DFT results

Q: What does DFT (r2SCAN) give for an O vacancy (charge +2) in low-density a-InGaZnO4 model with ρ = 5.24 g·cm⁻³ (remark: not checked against measurements; a learned potential made the glass; without the cell's charged background, about 0.2 eV higher per unit of positive charge; with the core hole its sign may differ; some sites aren't minima in HSE06; most sites include a lasting rearrangement of the glass)?
A: The initial-state O 1s core-level shift (CLS) in binding energy versus the same atoms in the pristine host, averaged first over O within a 4 Å radius of the defect and then over 32 defect sites is 0.20 eV, the initial-state ΔEB(O 1s) (mean for the defect's O neighbors within 4 Å, referenced to the same atoms in the defect-free cell, lowest of 32 sites) is -0.33 eV and the initial-state O 1s binding energy shift (averaged over O atoms within 4 Å of the defect, relative to the same atoms in the defect-free structure, maximum of 32 sites) is 0.58 eV.